Calculated properties

[DFT-HSE06] orthorhombic magnesium indate [Cmce]: lattice constant a = 5.663 Å, lattice constant b = 11.40 Å, lattice constant c = 5.354 Å, density = 6.111 g/cm³, mean distance to the nearest neighbour = 2.051 Å
[DFT-PBEsol] cubic vanadium(IV) sulfide [Pa-3], spins parallel: lattice constant a = 5.787 Å, density = 3.943 g/cm³, mean distance to the nearest neighbour = 2.258 Å
[DFT-r2SCAN] NaCl-type indium(II) telluride, -1.2% uniaxial strain along [111]: lattice constant a = 6.224 Å, density = 6.679 g/cm³, mean distance to the nearest neighbour = 3.112 Å, shortest distance from In to its first shell of neighbours = 3.112 Å, longest distance from In to its first shell of neighbours = 3.112 Å, mean transverse strain = 0.423 % [lab value: InTe (NaCl type, Fm-3m): a = 6.154 Å (metastable, retained from high pressure, X-ray powder diffraction); unstrained InTe (tetragonal, I4/mcm): density = 6.29 g/cm³]
[DFT-HSE06] rhombohedral BiInK₂Cl₆ [R3]: lattice constant a = 7.727 Å, lattice constant c = 20.26 Å, density = 2.923 g/cm³, mean distance to the nearest neighbour = 2.850 Å